First-principles data

Mo(110), with half a layer of O in threefold hollows (2×1), Cl atom (bonded to 3 Mo of the surface) of reacted SiCl4 (split into Cl3Si (on O) and Cl (on Mo)), coverage 0.89 per nm² | PBEsol ΔSCF on r²SCAN+rVV10 geometries (remark: not checked against measurements; other products may be lower) | Cl 2p3/2 XPS chemical shift referenced to Cl bonded to Si in the free SiCl4 molecule after addition of the adsorbate-free surface's work function -2.35 eV
bare (111)-oriented copper surface, Cl atom (bonded to 3 Cu of the surface) of reacted SiHCl3 (split into Cl2HSi (on Cu) and Cl (on Cu)), θ = 1.14 nm⁻² | r²SCAN ΔSCF on r²SCAN+rVV10 geometries (remark: not checked against measurements; other products may be lower) | Cl 2p3/2 XPS chemical shift referenced to Cl bonded to Si in the free SiHCl3 molecule after addition of the adsorbate-free surface's work function -3.53 eV | Cl 2p3/2 BE shift, initial-state part (adsorbate-free surface WF added, reference: Cl bonded to Si in gas-phase SiHCl3) -0.18 eV | final-state relaxation contribution to the Cl 2p3/2 chemical shift from chlorine bonded to silicon in the free SiHCl3 molecule, vacuum-referenced by adding the adsorbate-free surface's work function -3.35 eV